Calculated properties

Ca2MnRh3As4 (P-4m2) by r²SCAN -> ħω_p 2.85 eV, RMS Fermi velocity 3.03 ×10⁵ m/s, λ × ρ0 21.4 ×10⁻¹⁶ Ω m², lowest Drude plasma frequency 1.71 eV, maximum plasma frequency 3.27 eV, ρ0λ along the best axis 17.0 ×10⁻¹⁶ Ω m²
UVSe3 (Pnma) by HSE06 -> calculated band gap 1.17 eV
Y4CoAg3 (P4/mmm) by r²SCAN -> shear modulus G 32.0 GPa, Young's modulus 83.6 GPa, transverse contraction ratio 0.31, crystallographic density Dx 6.73 g cm⁻³, bulk modulus B 72.2 GPa, universal anisotropy index A^U 0.10
MgPt2Ga (P4/mmm) by r²SCAN -> Fermi-level DOS including spin-orbit effects 0.20 per eV per atom
Ti2ZnAl3 (Cmmm) by r²SCAN -> σ_abs/V for a small spherical nanoparticle in water at λ = 400–700 nm 16 μm²/μm³, σ_abs/V for a small spherical nanoparticle in water at λ = 700–1350 nm 5.1 μm²/μm³
HfRh2 (Pnma) by r²SCAN -> imaginary part of the dielectric constant due to interband transitions at 3 eV 18, imaginary part of the dielectric constant due to interband transitions at 5 eV 15
PrNiO3 perovskite (Pnma) by r2SCAN+U -> ε1 at 633 nm 0.95, imaginary part of the relative permittivity at 633 nm 3.6
Na2Ag2ThTe4 (C2/m) by r2SCAN+rVV10 -> 4d orbital population per Ag atom (occupied states) 9.9, silver 4d band centre (filled states only, valence band top at zero) -4.31 eV, 6d orbital population per Th atom (occupied states) 2.5, 5f orbital population per Th atom (occupied states) 0.6, thorium 5f band centre (filled states only, valence band top at zero) -1.46 eV, 5s orbital population per Te atom (occupied states) 1.8